{"formula": "NaTaO3 with the perovskite structure", "case": "epitaxial (111) film, in-plane biaxial strain of 0%, orthorhombic Pnma", "xc": "DFT-PBEsol", "remark": "not checked against measurements; functionals give different space groups", "strain energy E_strain relative to the zero-stress cell [meV per formula unit]": 0.9, "in-plane stress (σxx + σyy)/2 (tensile positive) [GPa]": -0.5}
{"formula": "perovskite PbTiO3", "case": "(110) film at 0% biaxial strain, space group P1", "xc": "DFT (LDA)", "remark": "not checked against measurements", "strain energy E_strain relative to the zero-stress cell [meV per formula unit]": 9.9, "in-plane stress (σxx + σyy)/2 (tensile positive) [GPa]": 1.3}
{"formula": "GdScO3 with the perovskite structure", "case": "(111) epilayer with +2% biaxial strain, sp. gr. P21/c", "xc": "DFT (LDA)", "remark": "not checked against measurements", "strain energy E_strain relative to the zero-stress cell [meV per formula unit]": 32.8, "in-plane stress (σxx + σyy)/2 (tensile positive) [GPa]": 3.1}